Calculated properties

rev-vdW-DF2 predicts that the Si2H6* → 2 SiH3* reaction on silicon-terminated NbSi2(10-12) carrying a 7.8 nm⁻² CH3O precoverage (A = 1.53 nm²) (remark: this method missed its lab check on clean surfaces' barriers; the surface itself rearranges; the layer rearranges into a higher form than its reference, and a lower one may exist; the barrier may be too low, as DFT didn't follow the whole path) has an activation energy of the reverse reaction from the separately adsorbed products of 2.67 eV. rev-vdW-DF2 gives a bilayer of GaSe-type In2SeTe (Se-In-In-Te from the bottom) in AbbA BaaB stacking (site order: bottom to top, uppercase = anion) (remark: not checked against measurements) a VBM energy with the top-side vacuum level set to zero of -5.299 eV and an E_C − E_vac,top of -4.557 eV. rev-vdW-DF2 predicts that Hf(CH3O)(MeCp)2(CH3)(NH3) adsorbed on Hf/N-terminated HfN(100) (remark: this method missed its lab check) has a reaction energy of formation from solid hafnium and the gases CH4, H2O, NH3 and H2 of 8.21 eV. PBE0-D4//rev-vdW-DF2 gives solid Sn3(Me)6S3 (molecular P43212 phase with a 4-formula-unit primitive cell) (remark: the same calculation in rev-vdW-DF2 missed its lab check on differences between like compounds; melting and decomposition are ignored; this method overstates metal-organics' vapor pressures, on average over tenfold) a vapour pressure at 25 °C expressed as log₁₀(p/Pa) of -2.8, a vapour pressure at 75 °C expressed as log₁₀(p/Pa) of 0.1, a vapour pressure at 125 °C expressed as log₁₀(p/Pa) of 2.3, a vapour pressure at 175 °C expressed as log₁₀(p/Pa) of 3.9 and a temperature at which the vapour pressure of the solid reaches 1 Torr of 394 K.